[HSE] CZTS (Cu2ZnSnS4) in No. 6 (remark: doubtful: it includes the strain energy of another functional's geometry): energy relative to the Pmn21 order = 51.76 meV/atom
[PET-MAD-S 1.6 (machine-learned potential)] ordered ZnS0.25Se0.75 in No. 7: energy relative to the Pmn21 order = 1.674 meV/atom
[MS1] ordered CdS0.75Se0.25 in No. 6 (remark: doubtful: it includes the strain energy of another functional's geometry): energy relative to the Pmn21 order = 1.779 meV/atom
[r²SCAN] SiCP2 in No. 1: energy relative to the Pmn21 order = -140.3 meV/atom
[HSE] Pb3SnS4 in No. 123, Pm-3m configuration (remark: doubtful: it includes the strain energy of another functional's geometry): energy relative to the Pmn21 order = 14.15 meV/atom
[r2SCAN+D3(BJ)] SnSSe in No. 36: energy relative to the Pmn21 order = 10.01 meV/atom
[RPA@r2SCAN] Mg2TiSiN4 in No. 6: energy relative to the Pmn21 order = 24.57 meV/atom